compound  system  theory  remark  result
a-InGaZnO4 (cooling rate 270 K/ps)  mean spectrum of 8 random O atoms, non-defective cell, melt-quench realization 3, spectrum broadened by 1 eV, photon energies calibrated using the experimental ZnO peak  LAK with a full core hole on r2SCAN geometries  such values missed their lab check; a learned potential made the glass  O K-edge onset energy (σ = 0.25 Mb) 531.70 eV; O K-edge XAS centroid (528–548 eV) 538.37 eV; photon energy hν of the single maximum in the O K-edge photoabsorption cross-section 534.3 eV
amorphous multicomponent oxide with In, Ga and Zn cations in a mole ratio of 1:1:4  O atom (neighbours Zn at 1.91 Å (which has 4 O), Zn at 1.93 Å (4 O), Zn at 2.02 Å (3 O), Zn at 2.14 Å (3 O); 2.83 Å from the defect) at an O vacancy (charge 0; the missing O was bonded to 4 Zn; nearest metals Zn at 1.7 Å, Zn at 1.9 Å, Zn at 1.9 Å, Zn at 3.0 Å and In at 3.4 Å), 1 eV broadening, energies calibrated against the measured ZnO peak  r2SCAN with half a core hole  such values missed their lab check; a learned potential made the glass  O K-edge onset energy (σ = 0.25 Mb) 531.37 eV; O K-edge XAS centroid (528–548 eV) 538.72 eV; oxygen K-edge absorption peak energy (1st of 2 peaks) 536.1 eV; O K-edge XAS peak position (peak 2 of 2) 542.8 eV
amorphous multicomponent oxide with In, Ga and Zn cations in a mole ratio of 4:2:3  O atom (neighbours Zn at 1.94 Å (which has 4 O), In at 2.05 Å (5 O), In at 2.16 Å (5 O)), non-defective cell, melt-quench realization 1, spectrum broadened by 1 eV, photon energies calibrated using the experimental ZnO peak  r2SCAN with half a core hole  such values missed their lab check; a learned potential made the glass  O K-edge onset energy (σ = 0.25 Mb) 531.42 eV; O K-edge XAS centroid (528–548 eV) 538.39 eV; oxygen K-edge absorption peak energy (1st of 5 peaks) 533.2 eV; O K-edge XAS peak position (peak 2 of 5) 535.3 eV; O K-edge absorption peak energy (3rd of 5 peaks) 537.5 eV; O K-edge XANES peak energy (peak 4 of 5) 543.6 eV
amorphous In-Ga-Zn oxide (In:Ga:Zn = 3:1:1)  mean spectrum of 8 random O atoms, defect-free, quenched sample 2, 1 eV broadening, energy scale calibrated to ZnO's measured peak  r2SCAN with a full core hole  such values missed their lab check; a learned potential made the glass  O K-edge onset energy (σ = 0.25 Mb) 531.48 eV; O K-edge XAS centroid (528–548 eV) 538.33 eV; oxygen K-edge absorption peak energy (1st of 2 peaks) 533.7 eV; O K-edge XAS peak position (peak 2 of 2) 537.3 eV
amorphous multicomponent oxide with In, Ga and Zn cations in a mole ratio of 5:1:3  O atom (neighbours Zn at 1.96 Å (which has 4 O), In at 2.18 Å (6 O), In at 2.19 Å (6 O), In at 2.20 Å (6 O)), non-defective cell, melt-quench realization 1, spectrum broadened by 1 eV, photon energies calibrated using the experimental ZnO peak  r2SCAN with a full core hole  such values missed their lab check; a learned potential made the glass  O K-edge onset energy (σ = 0.25 Mb) 531.65 eV; O K-edge XAS centroid (528–548 eV) 538.53 eV; oxygen K-edge absorption peak energy (1st of 4 peaks) 533.8 eV; O K-edge XAS peak position (peak 2 of 4) 535.6 eV; O K-edge absorption peak energy (3rd of 4 peaks) 537.2 eV; O K-edge XANES peak energy (peak 4 of 4) 541.4 eV
amorphous multicomponent oxide with In, Ga and Zn cations in a mole ratio of 1:3:6  O atom (neighbours Ga at 1.93 Å (which has 4 O), Zn at 2.00 Å (4 O), Zn at 2.00 Å (4 O), In at 2.51 Å (5 O); 2.87 Å from the defect) at an O vacancy (charge +2; the missing O was bonded to 1 In and 2 Zn; nearest metals In at 2.3 Å, Zn at 2.6 Å, Zn at 2.9 Å, Zn at 2.9 Å and Zn at 3.1 Å), 1 eV broadening, energies calibrated against the measured ZnO peak  r2SCAN with a full core hole  such values missed their lab check; a learned potential made the glass  O K-edge onset energy (σ = 0.25 Mb) 531.83 eV; O K-edge XAS centroid (528–548 eV) 538.16 eV; oxygen K-edge absorption peak energy (1st of 2 peaks) 535.6 eV; O K-edge XAS peak position (peak 2 of 2) 541.4 eV
a-InGaO (In:Ga = 1:1)  O atom (neighbours Ga at 1.88 Å (which has 5 O), Ga at 2.02 Å (5 O), In at 2.20 Å (6 O), In at 2.23 Å (5 O)), non-defective cell, melt-quench realization 2, spectrum broadened by 1 eV, photon energies calibrated using the experimental ZnO peak  r2SCAN with half a core hole  such values missed their lab check; a learned potential made the glass  O K-edge onset energy (σ = 0.25 Mb) 532.34 eV; O K-edge XAS centroid (528–548 eV) 538.98 eV; oxygen K-edge absorption peak energy (1st of 3 peaks) 534.9 eV; O K-edge XAS peak position (peak 2 of 3) 537.5 eV; O K-edge absorption peak energy (3rd of 3 peaks) 539.4 eV
amorphous In-Ga-Zn oxide (In:Ga:Zn = 2:1:1)  O atom (neighbours In at 2.06 Å (which has 5 O), In at 2.13 Å (6 O), In at 2.15 Å (5 O); 2.97 Å from the defect) at an O vacancy (charge +2; the missing O was bonded to 1 In and 2 Ga; nearest metals In at 2.1 Å, Ga at 2.6 Å, Ga at 2.7 Å, Zn at 3.2 Å and In at 3.3 Å), 1 eV broadening, energy scale calibrated to ZnO's measured peak  r2SCAN with half a core hole  such values missed their lab check; a learned potential made the glass  O K-edge onset energy (σ = 0.25 Mb) 531.08 eV; O K-edge XAS centroid (528–548 eV) 538.31 eV; oxygen K-edge absorption peak energy (1st of 3 peaks) 533.2 eV; O K-edge XAS peak position (peak 2 of 3) 537.9 eV; O K-edge absorption peak energy (3rd of 3 peaks) 543.4 eV
amorphous In-Ga-Zn oxide (In:Ga:Zn = 5:1:6)  O atom (neighbours Zn at 1.98 Å (which has 5 O), In at 2.08 Å (5 O), In at 2.18 Å (6 O), Zn at 2.38 Å (5 O)), defect-free, quenched sample 1, 1 eV broadening, energy scale calibrated to ZnO's measured peak  r2SCAN with half a core hole  such values missed their lab check; a learned potential made the glass  O K-edge onset energy (σ = 0.25 Mb) 531.36 eV; O K-edge XAS centroid (528–548 eV) 538.38 eV; oxygen K-edge absorption peak energy (1st of 3 peaks) 533.5 eV; O K-edge XAS peak position (peak 2 of 3) 535.9 eV; O K-edge absorption peak energy (3rd of 3 peaks) 543.2 eV
a-InZnO (In:Zn = 1:1)  O atom (neighbours In at 2.06 Å (which has 5 O), In at 2.14 Å (5 O), In at 2.19 Å (6 O); 3.16 Å from the defect) at an O vacancy (charge 0; the missing O was bonded to 3 In and 1 Zn; nearest metals In at 2.0 Å, In at 2.4 Å, Zn at 2.6 Å, In at 2.8 Å and Zn at 3.4 Å), 1 eV broadening, energies calibrated against the measured ZnO peak  r2SCAN with a full core hole  such values missed their lab check; a learned potential made the glass  O K-edge onset energy (σ = 0.25 Mb) 530.77 eV; O K-edge XAS centroid (528–548 eV) 537.92 eV; oxygen K-edge absorption peak energy (1st of 2 peaks) 533.8 eV; O K-edge XAS peak position (peak 2 of 2) 537.8 eV
amorphous multicomponent oxide with In, Ga and Zn cations in a mole ratio of 1:3:2  O atom (neighbours Ga at 1.82 Å (which has 4 O), Ga at 1.86 Å (5 O), In at 2.25 Å (6 O)), non-defective cell, melt-quench realization 1, spectrum broadened by 1 eV, photon energies calibrated using the experimental ZnO peak  LAK with a full core hole on r2SCAN geometries  such values missed their lab check; a learned potential made the glass  O K-edge onset energy (σ = 0.25 Mb) 532.39 eV; O K-edge XAS centroid (528–548 eV) 538.46 eV; oxygen K-edge absorption peak energy (1st of 5 peaks) 534.2 eV; O K-edge XAS peak position (peak 2 of 5) 535.7 eV; O K-edge absorption peak energy (3rd of 5 peaks) 538.0 eV; O K-edge XANES peak energy (peak 4 of 5) 540.7 eV
a-InZnO (In:Zn = 1:3)  O atom (neighbours Zn at 1.94 Å (which has 4 O), Zn at 1.99 Å (4 O), Zn at 2.00 Å (4 O), Zn at 2.22 Å (5 O)), non-defective cell, melt-quench realization 2, spectrum broadened by 1 eV, photon energies calibrated using the experimental ZnO peak  r2SCAN with half a core hole  such values missed their lab check; a learned potential made the glass  O K-edge onset energy (σ = 0.25 Mb) 531.70 eV; O K-edge XAS centroid (528–548 eV) 538.51 eV; oxygen K-edge absorption peak energy (1st of 4 peaks) 536.3 eV; O K-edge XAS peak position (peak 2 of 4) 538.5 eV; O K-edge absorption peak energy (3rd of 4 peaks) 541.2 eV; O K-edge XANES peak energy (peak 4 of 4) 543.3 eV
amorphous multicomponent oxide with In, Ga and Zn cations in a mole ratio of 10:1:1  O atom (neighbours Zn at 1.93 Å (which has 4 O), In at 2.01 Å (4 O), In at 2.08 Å (6 O)), non-defective cell, melt-quench realization 4, spectrum broadened by 1 eV, photon energies calibrated using the experimental ZnO peak  LAK with a full core hole on r2SCAN geometries  such values missed their lab check; a learned potential made the glass  O K-edge onset energy (σ = 0.25 Mb) 531.18 eV; O K-edge XAS centroid (528–548 eV) 538.44 eV; oxygen K-edge absorption peak energy (1st of 3 peaks) 534.1 eV; O K-edge XAS peak position (peak 2 of 3) 538.1 eV; O K-edge absorption peak energy (3rd of 3 peaks) 542.6 eV
amorphous multicomponent oxide with In, Ga and Zn cations in a mole ratio of 2:1:2  O atom (neighbours Ga at 1.81 Å (which has 4 O), Ga at 1.85 Å (4 O), Zn at 1.95 Å (4 O)), non-defective cell, melt-quench realization 1, spectrum broadened by 1 eV, photon energies calibrated using the experimental ZnO peak  LAK with a full core hole on r2SCAN geometries  such values missed their lab check; a learned potential made the glass  O K-edge onset energy (σ = 0.25 Mb) 532.76 eV; O K-edge XAS centroid (528–548 eV) 538.86 eV; oxygen K-edge absorption peak energy (1st of 3 peaks) 534.4 eV; O K-edge XAS peak position (peak 2 of 3) 536.7 eV; O K-edge absorption peak energy (3rd of 3 peaks) 543.7 eV
amorphous In-Ga oxide (In:Ga = 3:1)  O atom (neighbours In at 2.12 Å (which has 5 O), In at 2.14 Å (5 O), In at 2.16 Å (6 O), In at 2.34 Å (7 O)), defect-free, quenched sample 1, 1 eV broadening, energy scale calibrated to ZnO's measured peak  LAK with a full core hole on r2SCAN geometries  such values missed their lab check; a learned potential made the glass  O K-edge onset energy (σ = 0.25 Mb) 531.51 eV; O K-edge XAS centroid (528–548 eV) 538.44 eV; oxygen K-edge absorption peak energy (1st of 4 peaks) 533.6 eV; O K-edge XAS peak position (peak 2 of 4) 536.7 eV; O K-edge absorption peak energy (3rd of 4 peaks) 539.3 eV; O K-edge XANES peak energy (peak 4 of 4) 547.2 eV
amorphous multicomponent oxide with In, Ga and Zn cations in a mole ratio of 1:2:1  O atom (neighbours Ga at 2.00 Å (which has 5 O), Zn at 2.09 Å (4 O), Ga at 2.10 Å (5 O), In at 2.10 Å (5 O)), non-defective cell, melt-quench realization 1, spectrum broadened by 1 eV, photon energies calibrated using the experimental ZnO peak  LAK with a full core hole on r2SCAN geometries  such values missed their lab check; a learned potential made the glass  O K-edge onset energy (σ = 0.25 Mb) 531.67 eV; O K-edge XAS centroid (528–548 eV) 538.62 eV; oxygen K-edge absorption peak energy (1st of 3 peaks) 534.0 eV; O K-edge XAS peak position (peak 2 of 3) 536.1 eV; O K-edge absorption peak energy (3rd of 3 peaks) 540.8 eV
amorphous multicomponent oxide with In, Ga and Zn cations in a mole ratio of 2:2:1  O atom (neighbours Zn at 1.89 Å (which has 4 O), In at 2.05 Å (5 O), In at 2.07 Å (6 O)), non-defective cell, melt-quench realization 2, spectrum broadened by 1 eV, photon energies calibrated using the experimental ZnO peak  LAK with a full core hole on r2SCAN geometries  such values missed their lab check; a learned potential made the glass  O K-edge onset energy (σ = 0.25 Mb) 531.04 eV; O K-edge XAS centroid (528–548 eV) 538.52 eV; oxygen K-edge absorption peak energy (1st of 5 peaks) 532.2 eV; O K-edge XAS peak position (peak 2 of 5) 534.7 eV; O K-edge absorption peak energy (3rd of 5 peaks) 536.8 eV; O K-edge XANES peak energy (peak 4 of 5) 538.3 eV
amorphous multicomponent oxide with In, Ga and Zn cations in a mole ratio of 4:1:1  O atom (neighbours Zn at 1.94 Å (which has 5 O), In at 2.10 Å (6 O), In at 2.19 Å (6 O), In at 2.27 Å (6 O)), non-defective cell, melt-quench realization 4, spectrum broadened by 1 eV, photon energies calibrated using the experimental ZnO peak  LAK with a full core hole on r2SCAN geometries  such values missed their lab check; a learned potential made the glass  O K-edge onset energy (σ = 0.25 Mb) 531.97 eV; O K-edge XAS centroid (528–548 eV) 538.43 eV; oxygen K-edge absorption peak energy (1st of 2 peaks) 533.8 eV; O K-edge XAS peak position (peak 2 of 2) 538.5 eV
Ga2O3 with an amorphous structure  O atom (neighbours Ga at 1.85 Å (which has 5 O), Ga at 1.94 Å (5 O), Ga at 2.00 Å (5 O)), non-defective cell, melt-quench realization 3, spectrum broadened by 1 eV, photon energies calibrated using the experimental ZnO peak  r2SCAN with half a core hole  such values missed their lab check; a learned potential made the glass  O K-edge onset energy (σ = 0.25 Mb) 533.00 eV; O K-edge XAS centroid (528–548 eV) 539.21 eV; oxygen K-edge absorption peak energy (1st of 2 peaks) 535.1 eV; O K-edge XAS peak position (peak 2 of 2) 538.6 eV
amorphous In2O3  O atom (neighbours In at 2.16 Å (which has 5 O), In at 2.20 Å (5 O), In at 2.22 Å (5 O), In at 2.28 Å (6 O); 2.6 Å from the defect) at an O vacancy (charge +2; the missing O was bonded to 3 In; nearest metals In at 2.2 Å, In at 2.6 Å, In at 2.7 Å, In at 3.4 Å and In at 3.7 Å), 1 eV broadening, energy scale calibrated to ZnO's measured peak  r2SCAN with half a core hole  such values missed their lab check; a learned potential made the glass; includes a lasting rearrangement of the glass  O K-edge onset energy (σ = 0.25 Mb) 531.03 eV; O K-edge XAS centroid (528–548 eV) 538.39 eV; oxygen K-edge absorption peak energy (1st of 3 peaks) 533.3 eV; O K-edge XAS peak position (peak 2 of 3) 538.3 eV; O K-edge absorption peak energy (3rd of 3 peaks) 541.2 eV
amorphous multicomponent oxide with In, Ga and Zn cations in a mole ratio of 1:1:2  O atom (neighbours Ga at 1.82 Å (which has 4 O), Zn at 1.92 Å (4 O), Zn at 1.95 Å (3 O); 3.47 Å from the defect) at an O vacancy (charge 0; the missing O was bonded to 2 In and 2 Zn; nearest metals Zn at 1.7 Å, In at 2.2 Å, In at 2.6 Å, Zn at 3.0 Å and Ga at 3.1 Å), 1 eV broadening, energies calibrated against the measured ZnO peak  r2SCAN with half a core hole  such values missed their lab check; a learned potential made the glass  O K-edge onset energy (σ = 0.25 Mb) 532.14 eV; O K-edge XAS centroid (528–548 eV) 539.11 eV; oxygen K-edge absorption peak energy (1st of 2 peaks) 537.5 eV; O K-edge XAS peak position (peak 2 of 2) 545.8 eV